[rVV10] hexagonal tantalum tungsten vanadium sulfide (Ta₂WVS₈) [P-6m2], substitutional Bi on the Ta site, 1-in-6 replacement (remark: doubtful): net spin magnetic moment per cell = 3.699 μ_B
[OFR2] orthorhombic tantalum niobium vanadium oxide (Ta₂NbVO₁₀) [Amm2], neutral vacancy on the O sublattice (site 2 of 6), periodic cell with 28 atoms: net spin magnetic moment per cell = 2 μ_B, highest spin magnetic moment among all atomic sites = 0.912 μ_B
[vdW-DF2] In4AlSb5 [I-4], Ti substituting for Al, 1 in 4 (remark: doubtful: the moment doesn't fit the electron count, so bands are partly filled on this k-mesh): net spin magnetic moment per cell = 0.750 μ_B, highest spin magnetic moment among all atomic sites = 0.793 μ_B
[r2SCAN meta-GGA] Ir2Ni8Zn [C2/m], Ag substituting for Ir, 1 in 6 (remark: doubtful: two programs disagree under PBEsol): net spin magnetic moment per cell = 18.07 μ_B
[DFT (PBEsol)] corundum-type Ga₂O₃, substitutional Hf on the Ga site, 25% Hf doping (remark: doubtful): net spin magnetic moment per cell = 0.274 μ_B, highest spin magnetic moment among all atomic sites = 0.063 μ_B
[SCAN+rVV10] Mg5MnS6 [C2/m], neutral Mg vacancy (site 2 of 3), 36-atom cell: net spin magnetic moment per cell = 13 μ_B, highest spin magnetic moment among all atomic sites = 4.429 μ_B
[optB88-vdW] rhombohedral titanium vanadium oxide (TiVO₃) [R3c], neutral vacancy on the O sublattice, periodic cell with 40 atoms: net spin magnetic moment per cell = 0.000 μ_B, highest spin magnetic moment among all atomic sites = 2.187 μ_B
[DD-RSH-CAM] PtBr2I2 [C2/m], Cr substituting for Pt, 1 in 5 (remark: doubtful: the moment doesn't fit the electron count, so bands are partly filled on this k-mesh): net spin magnetic moment per cell = 2.999 μ_B, highest spin magnetic moment among all atomic sites = 3.252 μ_B